{"formula": "FeCo5Pd2", "sg": "P3m1", "case": "(11-20) surface, 6.4 Å film", "xc": "HSE06", "calculated band gap [eV]": 0.00}
{"formula": "PuOCl", "sg": "P4/nmm", "xc": "HSE06", "remark": "doubtful", "calculated band gap [eV]": 1.46}
{"formula": "Sc5Bi", "sg": "Cmmm", "xc": "HSE06", "calculated band gap [eV]": 0.00}
{"formula": "ScHf5C6", "sg": "C2/m", "xc": "HSE12s", "calculated band gap [eV]": 0.00}
{"formula": "KScSeTe", "sg": "R3m", "case": "(11-20) surface, 6.1 Å film", "xc": "HSE06", "calculated band gap [eV]": 1.93}
{"formula": "Mg2SeTe", "sg": "P3m1", "xc": "HISS", "calculated band gap [eV]": 3.02}
{"formula": "Co3Ni(100) surface", "sg": "Pmmn", "case": "film thickness 4.0 Å", "xc": "HSE12s", "calculated band gap [eV]": 0.00}
{"formula": "In4GaNAs4(100) surface", "sg": "I-4", "case": "film thickness 9.1 Å", "xc": "HSE06", "calculated band gap [eV]": 1.47}
{"formula": "CsCuCoS2(100) surface", "sg": "I-4m2", "case": "film thickness 5.7 Å", "xc": "r2SCAN", "calculated band gap [eV]": 0.00}
{"formula": "NaTl2CrCl6(10-10) surface", "sg": "P-3m1", "case": "film thickness 6.0 Å", "xc": "HSE06", "calculated band gap [eV]": 3.89}
{"formula": "Ca2Au10AlGa", "sg": "P-4m2", "xc": "HSE06", "calculated band gap [eV]": 0.00}
{"formula": "ScZr4Co5", "sg": "P4/mmm", "xc": "HSE06", "calculated band gap [eV]": 0.00}
{"formula": "MgLa2(001) surface", "sg": "Cmcm", "case": "film thickness 14.3 Å", "xc": "PBEsol", "calculated band gap [eV]": 0.00}
{"formula": "Sr2Fe2OSe2F2", "sg": "I4/mmm", "xc": "PBEsol", "calculated band gap [eV]": 0.00}
{"formula": "Ag4Al3(100) surface", "sg": "Immm", "case": "film thickness 7.6 Å", "xc": "PBEsol", "calculated band gap [eV]": 0.00}
{"formula": "BaPb3S4", "sg": "P4/mmm", "xc": "PBEsol", "calculated band gap [eV]": 0.77}
{"formula": "Sc5GaN6(010) surface", "sg": "C2/m", "case": "film thickness 14.1 Å", "xc": "HSE06", "calculated band gap [eV]": 1.63}
{"formula": "Cd3Hg2S5(100) surface", "sg": "Imm2", "case": "film thickness 8.3 Å", "xc": "r2SCAN", "calculated band gap [eV]": 1.58}
{"formula": "Ir3Ni", "sg": "Fmmm", "xc": "optB88-vdW", "calculated band gap [eV]": 0.00}
{"formula": "Al4N2PAs", "sg": "P3m1", "case": "(11-20) surface, 8.8 Å film", "xc": "HSE06", "calculated band gap [eV]": 1.84}
{"formula": "Pb6STeSe4", "sg": "Cm", "xc": "HSE06", "calculated band gap [eV]": 0.89}
{"formula": "Ta5Cr(110) surface", "sg": "C2/m", "case": "film thickness 9.1 Å", "xc": "LDA", "calculated band gap [eV]": 0.00}
{"formula": "SnGe3Se3Te", "sg": "Amm2", "xc": "LAK", "calculated band gap [eV]": 0.51}
{"formula": "MgSc2Ir", "case": "(110) film, about 9 Å thick (on the ordered crystal's own axes), with Rh for the outermost Ir", "xc": "optB86b-vdW", "calculated band gap [eV]": 0.00}
{"formula": "HfZr2S2Te4", "sg": "Cm", "xc": "HSE12s", "calculated band gap [eV]": 0.00}
{"formula": "TiNb3C3", "sg": "R3m", "xc": "HSEsol", "calculated band gap [eV]": 0.00}
{"formula": "La4PtPd3", "sg": "Pmm2", "xc": "HISS", "calculated band gap [eV]": 0.00}
{"formula": "BaSr3Cd4Sb4Br4", "sg": "Pm", "xc": "r2SCAN0", "calculated band gap [eV]": 1.79}
{"formula": "Hf2Sn3Se10", "sg": "C2/m", "case": "two-dimensional structure, N = 2 layers", "xc": "HSE06+D3(BJ)", "remark": "doubtful", "calculated band gap [eV]": 0.39}
{"formula": "Ta2Nb5", "case": "(0001) surface slab, approx. thickness: 13 Å, orientation: {111} (parent cubic basis), substitution: Mo for outermost Ta", "xc": "PBEsol", "calculated band gap [eV]": 0.00}
{"formula": "MoPd3(11-20) surface", "sg": "R-3m", "case": "film thickness 6.9 Å", "xc": "PBEsol", "calculated band gap [eV]": 0.00}
{"formula": "TaPd3(0001) surface", "sg": "P63/mmc", "case": "film thickness 11.5 Å", "xc": "HSE06", "calculated band gap [eV]": 0.00}